Calculated properties

Task: estimate the hybrid DFT (HSE06) result for the V_N–P_N complex in wurtzite gallium nitride (lowest-energy structure taken separately for each charge) (remark: not checked against measurements).
Answer: thermodynamic transition level ε(0/-1) relative to the valence band maximum at a hydrostatic volumetric strain of -1.5% 2.899 eV, thermodynamic transition level ε(0/-1) relative to the valence band maximum at a hydrostatic volumetric strain of +1.5% 2.871 eV, ε(0/-1) − E_VBM at -2% biaxial (001) strain 2.794 eV, ε(0/-1) − E_VBM at +2% biaxial (001) strain 2.830 eV, Fermi level above EV at which the stable charge state changes between 0 and -1, for the lowest-energy defect orientation at -1% strain under uniaxial stress along [100] 2.786 eV and Fermi level above EV at which the stable charge state changes between 0 and -1, for the lowest-energy defect orientation at +1% strain under uniaxial stress along [100] 2.840 eV

Task: estimate the r2SCAN on r2SCAN+rVV10 geometries result for the reaction Si-O + HF → Si-F + H-O of one molecule with one Si-O bond in OSG (SiCOH) with one methyl group per Si atom (modeled as Si22C22O33H66) (site selected as typical, Si–O distance 1.63 Å, first shell of 3 O and 1 C for the attacked Si and 2 Si for the leaving O, Si–O–Si = 133°) (remark: barely checked against measurements; the glass is a bond-switching model; probably about 0.2 eV too low, to judge by coupled cluster on molecules).
Answer: TS energy (relative to the isolated molecule and bare glass) 1.02 eV and ΔE‡ relative to the molecule's lowest minimum beside the bond 1.17 eV

Q: What does hybrid DFT (HSE06) give for Ga on Zn's site next to a vacancy of Zn in InGaZnO4 in P2/m (Ga and Zn ordered in rows, charge 0, spin 1/2, about Cs symmetry, nucleus: O with 1 Zn at 2.02 Å and 3 In at 2.15 to 2.19 Å, 2.71 Å from the atom with the most spin) (remark: this charge is never the stable one)?
A: The ¹⁷O principal hyperfine coupling constant (smallest in magnitude) is 6.72 MHz, the principal component of A(¹⁷O) with the second-largest magnitude is 6.92 MHz, the largest-magnitude principal value of the ¹⁷O hyperfine tensor is -25.2 MHz and the core contribution to the ¹⁷O Fermi contact term is 8.94 MHz.

Q: What does PBEsol on r2SCAN geometries give for the model's 2 Ta atoms bonded to six N and two Ta in the electrode in a stack of amorphous Al2O3 between TaN(001) electrodes with 4.8 more O per nm² (remark: atoms' shifts narrowly missed their lab check; one small model of the interface; the stack has a lower, rebuilt form)?
A: The average Ta 4f core-level shift in the initial-state approximation, relative to the mean binding energy inside the electrode is -0.36 eV, the minimum initial-state Ta 4f core-level shift relative to the mean line inside the electrode is -0.36 eV and the highest initial-state Ta 4f chemical shift referenced to the mean peak position inside the electrode is -0.35 eV.

Task: estimate the HSE06 on r2SCAN+rVV10 geometries result for polar orthorhombic HfO2 whose cation sites are 6.25% Al and 3.12% Ti, with 1.56% of the O sites vacant to compensate (no applied stress, one quasirandom Hf29Al2TiO63 supercell, single-domain homogeneous reversal by way of the T phase (P4_2/nmc)) (remark: not checked against measurements; the tetragonal structure is distorted).
Answer: polarization switching barrier 66.1 meV per formula unit

Q: What does HSE06 on r2SCAN geometries give for an In atom (neighbours O at 2.12, 2.17, 2.20, 2.24, 2.26 and 2.34 Å; nearest metal Zn at 3.09 Å; 5.13 Å from the defect) at an O vacancy (charge +1; the missing O was bonded to 3 In; nearest metals In at 2.1 Å, In at 2.5 Å, In at 2.6 Å, In at 3.1 Å and In at 3.3 Å) in a-InZnO (In:Zn = 5:1) (remark: not checked against measurements; a learned potential made the glass; it may ionize in a larger cell; this method's Ga and In couplings were 30 to 70% too small in two measured radicals; the isotropic part lacks core polarization; this form is never the stable one in HSE06)?
A: The isotropic hyperfine interaction with the indium-115 nucleus is 262 MHz, the smallest-magnitude principal value of the ¹¹⁵In hyperfine tensor is 259 MHz, the A_mid(¹¹⁵In) (hyperfine principal value of intermediate magnitude) is 259 MHz and the strongest principal hyperfine coupling to the indium-115 nucleus is 268 MHz.

Q: What does DFT (PBEsol) give for a 3-atom Ta cluster on α-cristobalite SiO2(101) with 4.9 F per nm² (unreacted with the surface) (remark: the same calculation in r2SCAN+rVV10 missed its lab check; rests on an intact structure that is metastable against reacting with the surface; the flat form isn't level)?
A: The energy of the heaped or upright form less the flat-lying form is 0.40 eV.

Q: What does ωB97M-V//ωB97X-D3(BJ) give for gaseous MoOCl(OiPr) (name: chloro(isopropoxo)oxomolybdenum)?
A: The Mo-centred 4d character of the orbital holding the additional electron in the structurally relaxed anion is 70 %, the Mo-centred 5s character of the orbital holding the additional electron in the structurally relaxed anion is 24 % and the excess-electron orbital RMS radius (optimised anion) is 1.6 Å.

Task: estimate the ωB97M-V without VV10//ωB97X-D3(BJ) result for gaseous PH2(OSiMe3) (name: (trimethylsiloxy)phosphine) (remark: not checked against measurements).
Answer: rotationally averaged electronic polarisability in the static limit 13.7 Å³

Q: What does optB88-vdW//rev-vdW-DF2 give for a (100)-oriented hafnium monosilicide surface in Pnma, no. 62 (outer planes as cut: Si/Hf/Hf/Si at depths of 0.0/0.9/1.9/2.8 Å, axes: 6.9 × 3.8 × 5.2 Å) (remark: not checked against measurements)?
A: The WF is 5.0 eV.

Q: What does PBE0-D3(BJ)//ωB97X-D3(BJ) give for the fragmentation of an isolated Ru(CO)2(NH3) molecule into Ru(CO)(NH3)⁻ and CO upon electron attachment (remark: not checked against measurements)?
A: The minimum energy thermochemically required for the reaction at 0 K is 1.32 eV.

Task: estimate the ωB97M-V//ωB97X-D3(BJ) result for the gas-phase dissociative ionization e⁻ + Et2O → CH3CHOCH2CH3⁺ + H + 2 e⁻ (parent molecule: diethyl ether).
Answer: minimum energy thermochemically required for the reaction at 0 K 10.05 eV